{"compound": "Pd₂SbTe₃", "space_group": "P-3m1, #164", "method": "r²SCAN", "DOS within ~0.4 eV of E_F [states/eV per atom]": 0.455, "shear modulus (VRH average) [GPa]": 26.37, "aggregate Young's modulus Y (VRH) [GPa]": 68.91, "elastic constant C11 [GPa]": 104.1, "elastic constant C12 [GPa]": 46.38, "elastic constant C13 [GPa]": 41.64}
{"compound": "Cd4Sn2S3Te3", "space_group": "P3m1", "method": "TASK", "DOS within ~0.4 eV of E_F [states/eV per atom]": 0.115}
{"compound": "Sc₄SbTe₃", "space_group": "Cmmm, #65", "method": "HSE06", "DOS within ~0.4 eV of E_F [states/eV per atom]": 0.489}
{"compound": "V₆Ru₇", "space_group": "R-3m, #166", "method": "LAK", "DOS within ~0.4 eV of E_F [states/eV per atom]": 1.026}
{"compound": "Mg₆Pd₈SbAs", "space_group": "P2/m, #10", "system": "-0.5% biaxial strain in the (001) plane", "method": "PBEsol", "DOS within ~0.4 eV of E_F [states/eV per atom]": 0.341, "E(ε) − E(0) [meV per atom]": 0.568, "mean in-plane stress (negative in compression) [GPa]": -1.134}
{"compound": "BaLaFeRuO₆", "space_group": "P-42c, #112", "method": "r²SCAN", "DOS within ~0.4 eV of E_F [states/eV per atom]": 0.221, "DOS spin polarization near E_F [%]": -67.13, "maximum atom-resolved spin moment [Bohr magnetons]": 4.003, "ΔE vs. I-4 order [meV per atom]": 23.84}
{"compound": "Co₆Al₅Si", "space_group": "Cmmm, #65", "method": "PBEsol", "DOS within ~0.4 eV of E_F [states/eV per atom]": 0.547, "DOS spin polarization near E_F [%]": 17.11, "shear modulus (VRH average) [GPa]": 87.71, "aggregate Young's modulus Y (VRH) [GPa]": 229.4, "maximum atom-resolved spin moment [Bohr magnetons]": 0.226, "Poisson's ratio (Voigt–Reuss–Hill average)": 0.308}
{"compound": "IrNi₃Co₆Al₂", "space_group": "P3m1, #156", "method": "HSE06", "DOS within ~0.4 eV of E_F [states/eV per atom]": 0.389, "DOS spin polarization near E_F [%]": -39.82, "maximum atom-resolved spin moment [Bohr magnetons]": 2.193}